Calculated properties

PbGe3Si2N8 in Pm, #6, -2.4% [010] uniaxial strain by PET-MAD-S 1.6 (machine-learned potential) → V/N 12.3 A^3/atom
δ-Pd2Al3, (11-20) biaxial strain, ε = -3% by PBEsol → V/N 15.2 A^3/atom
CoCu2Al2 in Imm2 by r²SCAN (remark: doubtful: it includes the strain energy of another functional's geometry) → E_f -0.11 eV atom⁻¹
GaAlWO6 in P-42_1m, #113 by r²SCAN → calculated direct gap Eg,dir 1.784 eV
Hg4TeSSe2 in Pm, #6 by Stillinger-Weber (force field) (remark: without LO-TO splitting) → highest phonon wavenumber at q = 0 (without LO–TO splitting) 325 1/cm
NbO2 in C2/m, #12, -3% [001] uniaxial strain by PBE → strain energy 6.647 meV atom⁻¹, uniaxial tensile stress (negative in compression) -5.023 GPa
W2MoO9 in Cmmm, #65, (001) biaxial strain, ε = +1.6% by HSE06@PBE → calculated direct gap Eg,dir 2.477 eV
TaSn2S3Se3 in P3m1, #156 by PBE+D3(BJ) → cell length a 3.626 Å, cell length c 17.79 Å, volumetric mass density 6.157 g/cm3, average nearest-neighbor distance 2.602 Å, distance from tantalum to the closest atom in its first coordination shell 2.627 Å, distance from Ta to its farthest first-shell neighbor 2.629 Å
Pb3ZrTi2O9 in P4/mmm, #123 by PBE → orientationally averaged effective hole mass (harmonic average) 1.647 m_e
In2TeS in R-3m by WC → density of states N(E) averaged over approximately EF ± 0.2 eV 0.472 states/eV per atom, average Fermi velocity 7.490 10⁵ m/s
HfZrTi2Si4 in Pmm2, #25 by MS2 → density of states N(E) averaged over approximately EF ± 0.2 eV 0.429 states/eV per atom
BaPbTiSnO6 in P4_2/mmc, #131, -2.4% [001] uniaxial strain by PBE → electron effective mass 0.90 m_e